Simulation summary

When aluminum incorporated on the indium sublattice (Al_In) in UIn3 (Pm-3m, #221) (1 in 24) is calculated with r²SCAN (remark: doubtful: the result may have an error that comes from the set-up or the analysis), the largest spin moment on one atom is 2.504 μB.

When a (100)-oriented Mn2ZrWO8 surface (Cmmm, #65) (9.7 Å film) is calculated with GAM (remark: not the ground state), the largest spin moment on one atom is 4.459 μB.

When N substituting for S (site 2 of 3) in a sheet of HfPt2S3Se3 (1 in 9) is calculated with r²SCAN (remark: doubtful), the largest spin moment on one atom is 0.712 μB.

We ran HISS on U2N2Te (I4/mmm, #139) and found that its largest spin moment on one atom is 1.565 μB.

We ran TM on PdFeCl4 (I-4, #82) and found that its largest spin moment on one atom is 3.477 μB.

We ran CAM-B3LYP on chlorine incorporated on the selenium sublattice (Cl_Se) in Sn3SeTe2 (P-3m1, #164) (1 in 4) and found that its largest spin moment on one atom is 0.049 μB.

When a neutral missing phosphorus atom (V_P) in B6PAs3Sb2 (P3m1, #156) (48-atom cell) is calculated with GGA-PBEsol (remark: doubtful: the cell, or its vacuum, may be too small for this result), the largest spin moment on one atom is 0.362 μB.

When the (110) surface of Cr3GaC (Cmcm) (5.4 Å film) is calculated with GGA-PBEsol (remark: doubtful: differences from other cells or methods may come from unequal k-meshes, smearings or other settings), the largest spin moment on one atom is 1.253 μB.

When RbCuMnTe2 (Imm2, #44) is calculated with vdW-DF-cx, the largest spin moment on one atom is 4.026 μB.

We ran r2SCAN+rVV10 on Bi2MnNiO6 (P21/c, #14) and found that its largest spin moment on one atom is 2.747 μB.

We ran r2SCAN+rVV10 on MnCr2SnO6 (R3, #146) and found that its largest spin moment on one atom is 4.255 μB.

We ran HISS on a (100)-oriented orthorhombic CaVO3 surface (8.0 Å film) and found that its largest spin moment on one atom is 0.906 μB.